First-principles data

| crystal | space group | functional | result | lab value |
|---|---|---|---|---|
| B2 Cr1 Fe1 O6 | P2₁/c | r2SCAN+rVV10 | enthalpy of formation -2.4 eV/atom | - |
| Al2 Fe1 Hf6 | P6̄2m | r2SCAN | enthalpy of formation -0.3 eV/atom | - |
| Sc2TiCo2 | I4/mmm | PBE | V/N 17 Å3/atom | - |
| B1 Cl4 Cs1 | Pnma | r2SCAN+rVV10 | enthalpy of formation -1.7 eV/atom | B1 Cl4 Cs1 (phase not stated): formation enthalpy -225 kcal/mol |
| K2NaInF6 | Fm-3m | r2SCAN | optical dielectric constant calculated with r2SCAN 2.00 | - |
| Ac1 Se2 Tl1 | Amm2 | HSEsol | magnetic moment 0.0 μB per atom | - |
| A15 Nb₃Te | - | r2SCAN | crystal density 9.22 g/cc; formation energy with respect to competing phases 28 meV per atom; cohesion energy 5.62 eV/atom; N(EF) 0.51 per eV per atom | - |
| Ga4 Ni1 Y1 | Cmcm | r2SCAN | enthalpy of formation -0.6 eV/atom | - |
| Co1 Cs1 S2 | Immm | r2SCAN | magnetic moment 0.0 μB per atom | - |
| Cr1 O6 Sb1 Y1 | C2 | r2SCAN+U | magnetic moment 0.2 μB per atom | - |
| Ca1 Ir1 Mn1 O6 | Fdd2 | r2SCAN | crystal density 5.76 g/cc; formation energy with respect to competing phases 30 meV per atom; cohesion energy 5.04 eV/atom | - |
| Ce2 Ru9 Zn8 | R3̄m | r2SCAN | enthalpy of formation -0.1 eV/atom | - |
| α-dimagnesium tricarbide | - | HSEsol | magnetic moment 0.0 μB per atom | - |
| Br2 Nb1 S2 | C2/m | HSEsol | computed direct band gap 2.43 eV; crystal density 4.15 g/cc; formation energy with respect to competing phases -61 meV per atom | - |
| WNiP | P-62m | r2SCAN | shear modulus 92 GPa; Young's modulus 248 GPa | - |
| C4 Ta3 Y1 | P4/mmm | r2SCAN | V/N 12 Å3/atom | - |
| B4 Be2 V5 | Immm | r2SCAN | enthalpy of formation -0.6 eV/atom | - |
| Al1 Cu4 Ti2 | R3̄m | r2SCAN | magnetic moment 0.0 μB per atom | - |
| ordered AuI₀.₅Br₀.₅ | C2/m | r2SCAN+D4 | enthalpy of formation -0.1 eV/atom | - |
| Au1 Cl3 Li2 | R3̄m | r2SCAN+rVV10 | wavenumber of the lowest optical phonon at the Γ point 62 cm⁻¹; ω_max(Γ) without LO-TO splitting 408 cm⁻¹ | - |
| Fr2MnTeO6 | C2/m | r2SCAN+U | crystal density 6.68 g/cc; formation energy with respect to competing phases 155 meV per atom | - |
| ordered Zr₀.₅Ti₀.₅C | R3̄m | r2SCAN | V/N 12 Å3/atom | - |
| NaLiS | Pnma | G0W0 with the Bethe-Salpeter equation (from r2SCAN) | computed optical band gap (G0W0-BSE) 5.18 eV; G0W0-BSE energy of the first direct exciton 5.18 eV; computed exciton binding energy included in the optical gap 0.36 eV | - |
| TlInO2 | R-3m | r2SCAN+rVV10 | V/N 15 Å3/atom | - |